crystal	case	theory	remark	calculated centroid of the Sb p-derived gap state above the VBM [eV]	calculated lower edge of the Sb p gap level relative to the VBM [eV]	calculated E$_{top}$(Sb p gap level) − E$_{VBM}$ [eV]	occupancy f of the Sb-p gap level [%]	Sb share of the in-gap Sb p level [%]
P63mc AlN containing 1.3×10²¹ cm⁻³ of Sb_N substitutional defects (2.78% of N sites)	periodic charge-neutral doping, pristine r2SCAN lattice constants, SOC not included	LAK on r²SCAN geometries	not checked against measurements	1.80	1.53	2.16	100	50